First-principles data

* RuIrO4 [Cmmm], (010) surface, 9.5 Å film: PBEsol surface energy 1.5 J/m²
* YHfN2 (11-20) surface [R-3m], thickness t = 6.5 Å: PBEsol surface energy 2.7 J/m²
* Ta3Mo2Rh (010) surface [Cmmm], thickness t = 6.7 Å: r²SCAN+SOC (remark: doubtful: it includes the strain energy of another functional's geometry) surface energy 3.3 J/m²
* NiAu6Cu5 (001) surface [Immm], thickness t = 6.0 Å: EAM (force field) surface energy 1.3 J/m²
* Pt2ZnGa2 (100) surface [P4/mbm], thickness t = 6.9 Å: HISS (remark: doubtful: it includes the strain energy of another functional's geometry) surface energy 1.7 J/m²
* BaGa2Ge2 (100) surface [I4/mmm], thickness t = 17.8 Å: HSE06 (remark: doubtful: it includes the strain energy of another functional's geometry) surface energy 0.5 J/m²
* HgInPSe (11-20) surface [R3m], thickness t = 6.3 Å: HSE06 surface energy 0.4 J/m²
* B1 uranium antimonide (001) surface, thickness t = 15.2 Å: PBEsol+SOC surface energy 0.9 J/m²